PBE0-D3(BJ)/SMD//B3LYP-D4 gives the cleavage by two HF of the Si–N bond of Si(OSiH₃)(NH₂)₂–NHSiH₃, a silicon oxynitride cluster, in aqueous medium (reactants plus 3 explicit H2O, preformed etchant complex conc. 1 M, associative mechanism) (remark: this method missed its lab check) a Gibbs free energy change from the separated reactants to the product complex at 25 °C of -124.7 kJ mol⁻¹.
ωB97M-V/SMD//B3LYP-D4 gives the aqueous cleavage of the Si-N bond of Si(OPO(OH)2)(OH)2-NHSiH3 (a cluster model of nitride in phosphoric acid) by two HF (reactants plus 3 explicit H2O, preformed etchant complex conc. 1 M, associative mechanism) (remark: this method missed its lab check) a Gibbs free energy change from the separated reactants to the product complex at 25 °C of -93.2 kJ mol⁻¹.
LC-ωPBE-D3(BJ)/SMD//B3LYP-D4 gives the Hf-N bond-breaking reaction in wet etching of an oxidized hafnium nitride surface (modeled as the cluster Hf(OH)₃-NH₂) by aqueous HF₂⁻ (3 additional explicit H₂O, etchant at 1 mol L⁻¹, path starting with binding of the new group at the metal center) (remark: this method missed its lab check; includes the metal's uptake of water; the metal may hold too few waters) a Gibbs free energy change from the separated reactants to the product complex at 25 °C of -172.6 kJ mol⁻¹.
r²SCAN-D4/SMD//B3LYP-D4 predicts that the aqueous cleavage of the Ge-Ge bond of GeF3-GeH3 (a cluster model of germanium) by water (3 further explicit waters, in pure water, associative path) (remark: this method missed its lab check) has a Gibbs free energy change from the separated reactants to the product complex at 25 °C of 11.3 kJ mol⁻¹.
ωB97M-V/SMD//B3LYP-D4 predicts that the aqueous cleavage of the Si-O bond of Si(OH)2F-OSi(OH)3 (a cluster model of SiO2) by acid hydrolysis with H3O⁺ (6 further explicit waters, etchant at 1 mol/L, associative path) (remark: this method missed its lab check; probably too high, as the hydronium must stay beside the bond) has a Gibbs free energy change from the separated reactants to the product complex at 25 °C of 28.1 kJ mol⁻¹.
ωB97M-V/SMD//B3LYP-D4 predicts that NH₂O⁻ attack in aqueous solution that breaks the Si–Si bond of Si(OH)F-Si on a (100)-type edge of a ten-atom silicon cage passivated with hydrogen (3 additional explicit water molecules, 1 M etchant, associative mechanism) (remark: this method missed its lab check) has a Gibbs free energy change from the separated reactants to the product complex at 25 °C of -113.4 kJ mol⁻¹.
ωB97M-V/SMD//B3LYP-D4 predicts that aqueous-phase H₂F₃⁻-induced scission of the silicon–oxygen bond in Si(OH)₃-OPO(OH)₂ (a cluster representing phosphorus-doped silica glass) (3 additional explicit water molecules, 1 M etchant, associative mechanism) (remark: this method missed its lab check) has a Gibbs free energy change from the separated reactants to the product complex at 25 °C of -38.7 kJ mol⁻¹.
ωB97M-V/SMD//B3LYP-D4 gives aqueous-phase scission of the yttrium–oxygen bond in Y(OH)₂(H₂O)-OY(OH)₂(H₂O) (a molecular model for Y₂O₃) by the OH⁻ ion (3 additional explicit water molecules, 1 M etchant, hydrolysis) (remark: this method missed its lab check; includes the metal's uptake of water; the metal may hold too few waters; forms with a further bridge, which can be much lower, were left out) a Gibbs free energy change from the separated reactants to the product complex at 25 °C of -51.2 kJ mol⁻¹.
r²SCAN-D4/SMD//B3LYP-D4 predicts that the Si-Si cleavage reaction between F⁻(aq) and the Si(OH)₃-SiF₃ cluster model of silicon (3 additional explicit water molecules, 1 M etchant, associative mechanism) (remark: this method missed its lab check) has a Gibbs free energy change from the separated reactants to the product complex at 25 °C of -95.8 kJ mol⁻¹.
ωB97M-V/C-PCM//B3LYP-D4 gives the silicon nitride wet-etch step in which aqueous H₃O⁺ breaks the Si-N bond of the model cluster Si(NH₂)₃-NH₂ by acid hydrolysis (4 additional explicit water molecules, 1 M etchant, associative mechanism) (remark: this method missed its lab check) a Gibbs free energy change from the separated reactants to the product complex at 25 °C of -134.7 kJ mol⁻¹.
PBE0-D3(BJ)/SMD//B3LYP-D4 predicts that hydrolytic cleavage of the silicon–oxygen bond of the SiO₂ model compound Si(OSiH₃)₃-OH facilitated by aqueous NH₃ (3 additional explicit water molecules, 1 M etchant, associative mechanism) (remark: this method missed its lab check) has a Gibbs free energy change from the separated reactants to the product complex at 25 °C of 6.4 kJ mol⁻¹.
PBE0-D3(BJ)/SMD//B3LYP-D4 gives the aqueous cleavage of the In-O bond of InF2(H2O)-OIn(OH)2(H2O) (a cluster model of In2O3) by HF with H3O⁺ (3 further explicit waters, etchant at 1 mol/L, its parts already together, a path on which the metal first binds the new group) (remark: this method missed its lab check; includes the metal's uptake of water; the metal may hold too few waters; forms with a further bridge, which can be much lower, were left out) a Gibbs free energy change from the separated reactants to the product complex at 25 °C of -104.7 kJ mol⁻¹.
DLPNO-CCSD(T)/CBS//B3LYP-D4 plus ωB97M-V/SMD solvation gives Si–Si bond scission by OH⁻ in water for the silicon model cluster Si(SiH₃)₂(OH)–SiH₃ (2 additional explicit water molecules, 1 M etchant, associative mechanism) (remark: this method missed its lab check) a Gibbs free energy change from the separated reactants to the product complex at 25 °C of -103.0 kJ mol⁻¹.
ωB97M-V/C-PCM//B3LYP-D4 gives cleavage of the Ge-Ge linkage in the Ge cluster model Ge(OH)₃-GeH₃ by aqueous F⁻ together with NH₄⁺ (reactants plus 3 explicit H2O, preformed etchant complex conc. 1 M, associative mechanism) (remark: this method missed its lab check) a Gibbs free energy change from the separated reactants to the product complex at 25 °C of 38.1 kJ mol⁻¹.
LC-ωPBE-D3(BJ)/SMD//B3LYP-D4 predicts that H₃PO₄ attack on an AlCl₂(H₂O)-AsH₂ cluster representing AlAs with Al–As bond rupture in aqueous medium (3 additional explicit H₂O, etchant at 1 mol L⁻¹, path starting with binding of the new group at the metal center) (remark: this method missed its lab check; includes the metal's uptake of water; the metal may hold too few waters) has a Gibbs free energy change from the separated reactants to the product complex at 25 °C of -111.9 kJ mol⁻¹.
LC-ωPBE-D3(BJ)/SMD//B3LYP-D4 predicts that the cleavage of the Si-N bond in Si(NHSiH₃)₂(NH₂)-NHSiH₃ (Si3N4 cluster model) by aqueous HF in the presence of H₃PO₄ (reactants plus 3 explicit H2O, preformed etchant complex conc. 1 M, associative mechanism) (remark: this method missed its lab check) has a Gibbs free energy change from the separated reactants to the product complex at 25 °C of -89.7 kJ mol⁻¹.
LC-ωPBE-D3(BJ)/SMD//B3LYP-D4 predicts that HF attack on a GeHF₂-SiH₃ cluster representing SiGe with Ge–Si bond rupture in aqueous medium (explicit solvation by 3 extra waters, 1 molar etchant, direct channel, not via an adduct) (remark: this method missed its lab check) has a Gibbs free energy change from the separated reactants to the product complex at 25 °C of 6.9 kJ mol⁻¹.
r²SCAN-D4/SMD//B3LYP-D4 gives water-induced Si–Ge bond scission in aqueous Si(GeH₃)(OH)₂-GeH₃ (a molecular model of SiGe) (associative pathway in pure water, 2 extra explicit H2O) (remark: this method missed its lab check) a Gibbs free energy change from the separated reactants to the product complex at 25 °C of -81.0 kJ mol⁻¹.
LC-ωPBE-D3(BJ)/SMD//B3LYP-D4 gives the aqueous cleavage of the Si-Si bond of SiH(OSiH3)2-SiH3 (a cluster model of silicon's native oxide) by F⁻ with NH4⁺ (reactants plus 3 explicit H2O, preformed etchant complex conc. 1 M, associative mechanism) (remark: this method missed its lab check) a Gibbs free energy change from the separated reactants to the product complex at 25 °C of -79.5 kJ mol⁻¹.
ωB97M-V/SMD//B3LYP-D4 gives Si–Si bond scission by NH₂O⁻ in water for the silicon model cluster Si(SiH₃)₂F–SiH₃ (3 additional explicit water molecules, 1 M etchant, associative mechanism) (remark: this method missed its lab check) a Gibbs free energy change from the separated reactants to the product complex at 25 °C of -130.2 kJ mol⁻¹.
LC-ωPBE-D3(BJ)/SMD//B3LYP-D4 gives aqueous-phase scission of the tin–oxygen bond in Sn(OH)F₂-OSn(OH)₃ (a molecular model for SnO₂) by the HF₂⁻ ion (3 additional explicit H₂O, etchant at 1 mol L⁻¹, path starting with binding of the new group at the metal center) (remark: this method missed its lab check; includes the metal's uptake of water; the metal may hold too few waters; forms with a further bridge, which can be much lower, were left out) a Gibbs free energy change from the separated reactants to the product complex at 25 °C of -176.7 kJ mol⁻¹.
LC-ωPBE-D3(BJ)/SMD//B3LYP-D4 gives the SiF₃-CH₂NH₂ cluster (modelling a low-k film, as deposited or after a plasma) undergoing Si-C bond cleavage by OH⁻ in water (3 additional explicit water molecules, 1 M etchant, associative mechanism) (remark: this method missed its lab check) a Gibbs free energy change from the separated reactants to the product complex at 25 °C of -168.4 kJ mol⁻¹.
r²SCAN-D4/SMD//B3LYP-D4 predicts that Ti–N bond scission by H₃PO₄(aq) in the TiF₃-NH₂ cluster model of an oxidized Ti nitride surface (3 additional explicit H₂O, etchant at 1 mol L⁻¹, path starting with binding of the new group at the metal center) (remark: this method missed its lab check; includes the metal's uptake of water; the metal may hold too few waters) has a Gibbs free energy change from the separated reactants to the product complex at 25 °C of -149.8 kJ mol⁻¹.
LC-ωPBE-D3(BJ)/SMD//B3LYP-D4 predicts that the aqueous cleavage of the Si-O bond of SiF3-OSiH3 (a cluster model of SiO2) by acid hydrolysis with H3O⁺ (6 further explicit waters, etchant at 1 mol/L, associative path) (remark: this method missed its lab check; probably too high, as the hydronium must stay beside the bond) has a Gibbs free energy change from the separated reactants to the product complex at 25 °C of 32.0 kJ mol⁻¹.
PBE0-D3(BJ)/SMD//B3LYP-D4 predicts that scission of the Zn-O bond of Zn(OH)(H₂O)₂-OSn(OH)₃ by oxalic acid in aqueous medium, with Zn(OH)(H₂O)₂-OSn(OH)₃ a cluster model of an oxide of In, Ga, Zn or Sn such as IGZO or ITO (3 additional explicit H₂O, etchant at 1 mol L⁻¹, path starting with binding of the new group at the metal center) (remark: this method missed its lab check; includes the metal's uptake of water; the metal may hold too few waters; forms with a further bridge, which can be much lower, were left out) has a Gibbs free energy change from the separated reactants to the product complex at 25 °C of -145.1 kJ mol⁻¹.
DLPNO-CCSD(T)/CBS//B3LYP-D4 plus ωB97M-V/SMD solvation gives the SiF₃-BH₃⁻ Si-B bond cleaved by HF₂⁻ in water (cluster model of boron-doped silicon) (3 additional explicit water molecules, 1 M etchant, associative mechanism) (remark: this method missed its lab check; continuum solvation is poor at so high a charge) a Gibbs free energy change from the separated reactants to the product complex at 25 °C of -93.0 kJ mol⁻¹.
LC-ωPBE-D3(BJ)/SMD//B3LYP-D4 gives aqueous-phase scission of the tantalum–oxygen bond in TaO(OH)₂-OTaO(OH)₂ (a molecular model for Ta₂O₅) by the HF₂⁻ ion (1 additional explicit water molecule(s), 1 M etchant, pathway starting with coordination of the new group to the metal) (remark: this method missed its lab check; includes the metal's uptake of water; the metal may hold too few waters; with so few waters the separated reactants lie too high, so the etchant seems too reactive; forms with a further bridge, which can be much lower, were left out) a Gibbs free energy change from the separated reactants to the product complex at 25 °C of -78.1 kJ mol⁻¹.
ωB97M-V/SMD//B3LYP-D4 gives HF attack on an Y(OH)₂(H₂O)-OY(OH)₂(H₂O) cluster representing Y₂O₃ with Y–O bond rupture in aqueous medium (3 additional explicit H₂O, etchant at 1 mol L⁻¹, path starting with binding of the new group at the metal center) (remark: this method missed its lab check; includes the metal's uptake of water; the metal may hold too few waters; forms with a further bridge, which can be much lower, were left out) a Gibbs free energy change from the separated reactants to the product complex at 25 °C of -102.1 kJ mol⁻¹.
LC-ωPBE-D3(BJ)/SMD//B3LYP-D4 gives the aqueous cleavage of the Si-O bond of Si(OH)2-O in the ring Si(OH)2O(SiH2O)3 (a cluster model of SiO2) by HF with HCl (reactants plus 3 explicit H2O, preformed etchant complex conc. 1 M, associative mechanism) (remark: this method missed its lab check) a Gibbs free energy change from the separated reactants to the product complex at 25 °C of 12.7 kJ mol⁻¹.
LC-ωPBE-D3(BJ)/SMD//B3LYP-D4 predicts that the aqueous reaction Si(NH₂)(OH)₂-N(SiH₃)₂ + H₂PO₄⁻ (Si–N scission, SiN_x cluster model) (3 additional explicit water molecules, 1 M etchant, associative mechanism) (remark: this method missed its lab check) has a Gibbs free energy change from the separated reactants to the product complex at 25 °C of -15.0 kJ mol⁻¹.
r²SCAN-D4/SMD//B3LYP-D4 gives Sc–O bond cleavage by H₃PO₄ in the scandium silicate cluster model Sc(OH)₂(H₂O)-OSi(OH)₃ in aqueous solution (3 additional explicit H₂O, etchant at 1 mol L⁻¹, path starting with binding of the new group at the metal center) (remark: this method missed its lab check; includes the metal's uptake of water; the metal may hold too few waters; forms with a further bridge, which can be much lower, were left out) a Gibbs free energy change from the separated reactants to the product complex at 25 °C of -91.6 kJ mol⁻¹.
LC-ωPBE-D3(BJ)/SMD//B3LYP-D4 predicts that aqueous-phase scission of the silicon–oxygen bond in Si(OSiH₃)(OH)₂-OSiH₃ (a molecular model for SiO₂) by the HF₂⁻ ion (4 additional explicit water molecules, 1 M etchant, associative mechanism) (remark: this method missed its lab check) has a Gibbs free energy change from the separated reactants to the product complex at 25 °C of 23.9 kJ mol⁻¹.